When ordered AlP0.375As0.625 in R3m is calculated with GFN1-xTB (tight binding), the cell volume per atom is 21.5 Å3/atom.